TASK predicts that the W_In-H complex near the amorphous Al2O3/bixbyite In2O3(001) interface (at a depth of 0.9 Å from interface 1 in bixbyite In2O3) (remark: one site in one model; one charge is only metastable; the passivant doesn't stay bonded at the defect; its depth differs with its charge; the same calculation in HSE06 missed its lab check) has a +3/+2 transition level above the VBM of bixbyite In2O3 of 3.21 eV.

r2SCAN gives an In atom (with a share of the trapped electrons; neighbours O at 2.09, 2.20, 2.20 and 2.26 Å; nearest metal Zn at 2.61 Å; 4.48 Å from the defect) at interstitial H (charge -1; as a hydroxyl; nearest metals Zn at 2.4 Å, Zn at 2.4 Å, Zn at 2.6 Å, Ga at 2.7 Å and Ga at 2.8 Å) in amorphous In-Ga-Zn oxide (In:Ga:Zn = 1:3:6) (remark: such values missed their lab check, which had only other elements; a learned potential made the glass; metals trap two of the electrons, and in HSE06 such forms are almost never as stable as charge +1; includes a lasting rearrangement of the glass) a ¹¹⁵In nuclear quadrupole coupling constant (C_Q) of -236 MHz and an electric field gradient asymmetry parameter of 0.76.

DD-RSH-CAM gives Bi-site Nb in orthorhombic strontium bismuth tantalate in Cmc21, No. 36 a zero-phonon line energy E_ZPL for capture of a hole by the defect with charge +1 of 4.13 eV, a relaxation energy E_rel (hole capture, initial charge +1) of 1.53 eV, a mean phonon energy ħω for hole capture at q = +1 of 64 meV, a crossing-point barrier for nonradiative multiphonon hole capture by the center in charge state +1 of 1.11 eV, a PL band maximum ħω_max for radiative capture of a VBM hole in charge state +1 of 2.60 eV and a full width at half maximum of the emission band at 300 K for hole capture at charge +1 of 0.80 eV.

r2SCAN+rVV10 predicts that Zr-doped Pca21 HfO2, 50% of cation sites, with (010)-layered dopants occupying adjacent cation planes in sequence (stress-free Hf16Zr16O64 supercell, lowest-barrier unconstrained polarization reversal pathway found in 32 f.u.) (remark: not checked against measurements) has a barrier height for polarization switching of 58.7 meV per formula unit.

LDA gives the rutile phase of TiO2 (+2% biaxially strained (111) layer, C2/c symmetry, axes in the ideal rutile setting, a ≤ b) (remark: the same calculation in r2SCAN+rVV10 missed its lab check; functionals give different space groups; r2SCAN+rVV10 missed a lab check of how strain shifts anatase's soft mode; undoped rutile TiO2 comes out much too soft) a soft-mode frequency (E ∥ a) of 68 1/cm, a soft-mode wavenumber along b of 68 1/cm, a soft-mode wavenumber along c of 68 1/cm, a fraction of the a-axis ionic permittivity due to the soft mode of 0.48, a fractional soft-mode contribution to ε_ion along b of 0.48 and a soft-mode fraction of the ionic dielectric constant along c of 0.83.

ωB97M-V//ωB97X-D3(BJ) gives the gas-phase dissociative electron attachment e⁻ + SMe → H2CS⁻ + H (parent molecule: methanethiyl radical) (remark: not checked against measurements) a thermochemical threshold at 0 K of 1.71 eV.

scalar-relativistic CCSD(T) predicts that a neutral Mo atom interacting with a neutral Cd atom in vacuum (lowest electronic state found, classical scattering, repulsive part of the potential, vs. center-of-mass energy) (remark: not checked against measurements) has a σMT(E = 100 eV) of 5.14 Å², a σMT(E = 300 eV) of 3.20 Å², a σMT(E = 1000 eV) of 1.83 Å² and a σMT(E = 3000 eV) of 0.996 Å².

r2SCAN predicts that C_i near the SiO2/4H-SiC interface, polar (0001) and (000-1) faces (1.0 Å into the amorphous SiO2 from interface 1, the Si face, (0001), of 4H-SiC against SiO2, bonded to 1 H + 1 O + 1 Si at charge +2, bonded to 1 O + 3 Si at charge -2) (remark: one site in one model; one charge is only metastable; includes a wider rearrangement of the stack; the same calculation in HSE06 missed its lab check) has a thermodynamic transition level ε(-1/-2) relative to the 4H-SiC valence band maximum of 3.26 eV.

ωB97X-D3(BJ) predicts that an intermediate of the gas-phase addition MoO2Cl2 + BH3 → MoH(O)(BH2O)Cl2 (singlet, with both the old and the new bonds) has a relative entropy at 298 K and 1 bar (vs. separated reactants) of -145.6 J/(mol K), a molybdenum–boron interatomic distance for the additional bond joining the reactants of 2.39 Å, a Mayer bond order of the additional Mo–B bond between the two reactants of 0.28 and a sum of Hirshfeld charges on the atoms of the first reactant of 0.09 e.

r2SCAN with spin–orbit coupling + Boltzmann transport with a constant mean free path predicts that AlTiAu2 in Fm-3m, No. 225 (relaxed using the r2SCAN functional) (remark: not checked against measurements; the lattice has imaginary phonons at 295 K in one or more functionals) has a three-axis-averaged transverse orbital Δρ/ρ(0) at Bℓ = 100 T nm (ℓ the mean free path) of 0.31 %, a three-axis-averaged transverse orbital Δρ/ρ(0) at Bℓ = 1000 T nm (ℓ the mean free path) of 6.2 %, an orbital magnetoresistance with field parallel to current (average of three axes, B times mean free path = 100 T nm) of 0.19 % and an orbital magnetoresistance with field parallel to current (average of three axes, B times mean free path = 1000 T nm) of 4.8 %.

harmonic transition-state theory on rev-vdW-DF2 predicts that the surface reaction Al(C2H5)2(acac)(ads) → Al(C2H5)2(ads) + acac(ads) on Al/Sc-terminated Al3Sc(111) (acac: acetylacetonate) (remark: this method missed its lab check on barriers; DFT didn't follow the whole path) has a log10(kf/s⁻¹) at 200 °C of 8.0, a log10(kf/s⁻¹) at 300 °C of 8.9, a log10(kf/s⁻¹) at 400 °C of 9.6, a 300 °C reverse rate constant per site at unit coverages, log10(k/s⁻¹) of 6.0 and a log10 of the probability of reaction per surface impingement from the gas at 300 °C of 0.0.

rev-vdW-DF2 gives the decomposition of chemisorbed or physisorbed CH2C to surface-bound CHC and H on Si/Ti-terminated Ti5Si3(0001) (remark: not checked against measurements; the program warned about an electronic state) a reaction energy E_rxn, non-interacting separate adsorbates of -1.76 eV.